* rhombohedral Ga1 Mn6 O8 (R-3m): PBE+U maximum site-projected spin moment 4.540 μ_B
* hexagonal Al1 O4 Si1 Tl1 (P6_3): MS2 (remark: doubtful: it includes the strain energy of another functional's geometry) formation energy -2.60 eV atom⁻¹